Simulation summary

We ran WC on Sc2InGaN4 in Pm, #6 (remark: doubtful: it includes the strain energy of another functional's geometry) and found that its total-energy difference E − E(ordered Amm2) is -16.75 meV/atom.
When WMoRuCo5 in P1, #1 is calculated with hybrid DFT (HSE06) (remark: doubtful: it includes the strain energy of another functional's geometry), the total-energy difference E − E(ordered Amm2) is -0.834 meV/atom.
When WMoRu5Ir in P1, #1 is calculated with MACE-MPA-0 (machine-learned potential), the total-energy difference E − E(ordered Amm2) is 4.691 meV/atom.
When Ga4As3Bi in P-43m, #215 is calculated with DFT (r2SCAN), the total-energy difference E − E(ordered Amm2) is -4.022 meV/atom.
When HfSi3C4 in Amm2, #38 (Pm order) is calculated with DFT (LDA), the total-energy difference E − E(ordered Amm2) is 0.001 meV/atom.
We ran hybrid DFT (HSE06) on Pt3ZnPbSb in P1, #1 (remark: doubtful: it includes the strain energy of another functional's geometry) and found that its total-energy difference E − E(ordered Amm2) is -6.360 meV/atom.
When ordered Ta1.5Nb0.5Ru in P1, #1 is calculated with hybrid DFT (HSE06) (remark: doubtful: it includes the strain energy of another functional's geometry), the total-energy difference E − E(ordered Amm2) is 2.627 meV/atom.
When ordered Sc0.25Al0.75N in P-43m, #215 is calculated with AM05 (remark: doubtful: it includes the strain energy of another functional's geometry), the total-energy difference E − E(ordered Amm2) is -5.825 meV/atom.
When NbVB2 in P-1, #2 is calculated with AM05 (remark: doubtful: it includes the strain energy of another functional's geometry), the total-energy difference E − E(ordered Amm2) is 14.62 meV/atom.
When Sr3Pd3Ga2Sn in Imm2, #44 is calculated with mBEEF (remark: doubtful: it includes the strain energy of another functional's geometry), the total-energy difference E − E(ordered Amm2) is 5.580 meV/atom.
When TaV3Ir2Co4 in Pmn2_1, #31 is calculated with DFT (r2SCAN) (remark: doubtful: the cells may differ in a second way, such as a distortion that only some of them made, so their differences needn't come from the stated change), the total-energy difference E − E(ordered Amm2) is -14.03 meV/atom.
We ran r2SCAN-L on Ba2Mg6Si2Ge in Imm2, #44 (remark: doubtful: it includes the strain energy of another functional's geometry) and found that its total-energy difference E − E(ordered Amm2) is 0.230 meV/atom.
When CaMgZn2Se4 in P1, #1 is calculated with vdW-DF3-opt1 (remark: doubtful: it includes the strain energy of another functional's geometry), the total-energy difference E − E(ordered Amm2) is -12.16 meV/atom.
When Mn2Ga2AlIn in Pmm2 (Pmm2 order with 100% unlike pairs) is calculated with hybrid DFT (HSE06) (remark: doubtful: it includes the strain energy of another functional's geometry), the total-energy difference E − E(ordered Amm2) is 4.289 meV/atom.
When SrLaAgZn in Cm, #8 is calculated with MS-B86bl (remark: doubtful: it includes the strain energy of another functional's geometry), the total-energy difference E − E(ordered Amm2) is -1.946 meV/atom.
When SrPtSbAs in P2_1/m, #11 is calculated with PET-OMAD-S (machine-learned potential), the total-energy difference E − E(ordered Amm2) is 6.714 meV/atom.
When BaSrZr2O6 in P4/mmm, #123 is calculated with revTPSS (remark: doubtful: it includes the strain energy of another functional's geometry), the total-energy difference E − E(ordered Amm2) is 1.190 meV/atom.
When HfZr2Pt2NiAl3 in Imm2, #44 is calculated with SevenNet-l3i5 (machine-learned potential) (remark: doubtful: the cells may differ in a second way, such as a distortion that only some of them made, so their differences needn't come from the stated change), the total-energy difference E − E(ordered Amm2) is -1.990 meV/atom.
When Sr2PdLiAs2 in Pmmn, #59 is calculated with DFT (LDA) (remark: doubtful: it includes the strain energy of another functional's geometry), the total-energy difference E − E(ordered Amm2) is 12.32 meV/atom.
When InGaB2P4 in C2, #5 (C2 order) is calculated with DFT-PBEsol, the total-energy difference E − E(ordered Amm2) is -9.614 meV/atom.
When Ti4Ir2Si3Ge in Cm, #8 is calculated with HSE12+SOC (remark: doubtful: it includes the strain energy of another functional's geometry), the total-energy difference E − E(ordered Amm2) is -1.162 meV/atom.
When Co2RuNiCu3 in Fmm2, #42 (I4mm order with 40% unlike pairs) is calculated with DFT (r2SCAN) (remark: doubtful), the total-energy difference E − E(ordered Amm2) is 18.98 meV/atom.
When GaAlB2As4 in Imm2, #44 is calculated with PBEsol+D3(BJ) (remark: doubtful: it includes the strain energy of another functional's geometry), the total-energy difference E − E(ordered Amm2) is 41.02 meV/atom.
When GaAl3P2As2 in C2 is calculated with PBEsol+D3(BJ) (remark: doubtful: it includes the strain energy of another functional's geometry), the total-energy difference E − E(ordered Amm2) is 0.084 meV/atom.